Compound; System; Theory; Remark; Calculated Eg(doped) − Eg(undoped), taken between host-like band edges [eV]
SiGe (F-43m) with In on 6.25% of the Si sites (1.5×10²¹ cm⁻³); ordered alloy, periodic array of neutral dopants, at the undoped r2SCAN lattice, no spin-orbit coupling; LAK on r2SCAN geometries; the same calculation in HSE06 missed its lab check; -0.199
Sr-substituted InGaZnO4 (R3m, 25% of the Zn sublattice, 3.1×10²¹ cm⁻³); layered Ga/Zn ordering, periodically repeated neutral impurities, r2SCAN lattice of the pure host crystal, spin-orbit coupling not included; TASK on r2SCAN geometries; the same calculation in HSE06 missed its lab check; 0.469
bulk SiGe (F-43m) in which 3.7% of the silicon sites are occupied by aluminum (impurity density 8.7×10²⁰ cm⁻³); chemically ordered alloy, periodic neutral impurities, r2SCAN lattice of the undoped host, spin-orbit coupling neglected; LAK on r2SCAN geometries; the same calculation in HSE06 missed its lab check; -0.077
Sb-doped 4H-SiC (P6₃mc, 1.3×10²¹ cm⁻³, 2.78% of Si sites substituted); periodic neutral impurity centers of 3m symmetry, pseudo-cubic site with a first shell of 4 C, pristine r2SCAN lattice vectors, non-SOC calculation; TASK on r2SCAN geometries; "the same calculation in HSE06 missed its lab check; another form is close in energy, and other methods may prefer it"; -0.082
bulk Ge (Fd-3m) containing In_Ge defects at a site fraction of 0.463% (2.0×10²⁰ cm⁻³); periodically doped with neutral impurities, r2SCAN cell parameters from before doping, excluding SOC, CB edge read at the L point; DFT-r2SCAN; "the same calculation in HSE06 missed its lab check; the band edge that is followed isn't the host's outermost in this method"; -0.023
bulk SiGe (F-43m) in which 3.12% of the silicon sites are occupied by bismuth (impurity density 7.3×10²⁰ cm⁻³); chemically ordered alloy, periodic neutral impurities, r2SCAN lattice of the undoped host, spin-orbit coupling neglected; LAK on r2SCAN geometries; the same calculation in HSE06 missed its lab check; -0.071
heavily magnesium-doped ZnO (P63mc, 2.78% of the zinc replaced, 1.2×10²¹ dopant atoms/cm³); periodic dopants in the neutral charge state, lattice vectors of the r2SCAN-relaxed undoped host, spin-orbit effects omitted; DFT-r2SCAN; the same calculation in HSE06 missed its lab check; 0.065
bulk InP (F-43m) in which 3.7% of the phosphorus sites are occupied by selenium (impurity density 7.3×10²⁰ cm⁻³); non-SOC calculation, ordered array of charge-neutral dopants, undoped r2SCAN+rVV10 cell parameters; HSE06 on r2SCAN geometries; this method missed its lab check; -0.072
bulk InAs (F-43m) in which 3.7% of the indium sites are occupied by silicon (impurity density 6.6×10²⁰ cm⁻³); non-SOC calculation, ordered array of charge-neutral dopants, undoped r2SCAN+rVV10 cell parameters; LAK on r2SCAN geometries; the same calculation in HSE06 missed its lab check; -0.136
4H-SiC (P63mc) with P on 6.25% of the Si sites (3.0×10²¹ cm⁻³); periodic array of neutral dopants, site beside 4 C (quasi-cubic), at the undoped r2SCAN lattice, site symmetry 3m, no spin-orbit coupling; LAK on r2SCAN geometries; "the same calculation in HSE06 missed its lab check; another form is close in energy, and other methods may prefer it"; -0.089
heavily antimony-doped 3C-SiC (F-43m, doping concentration 3.0×10²¹ cm⁻³, 6.25% Si-site substitution); periodic dopants in the neutral charge state, lattice vectors of the r2SCAN-relaxed undoped host, spin-orbit effects omitted; DFT-r2SCAN; the same calculation in HSE06 missed its lab check; -0.032
2H-MoS2 (P63/mmc) with P on 2.08% of the S sites (7.7×10²⁰ cm⁻³); bulk layered crystal, periodic array of neutral dopants, at the undoped r2SCAN+rVV10 lattice, no spin-orbit coupling; r2SCAN on r2SCAN+rVV10 geometries; the same calculation in HSE06 missed its lab check; -0.074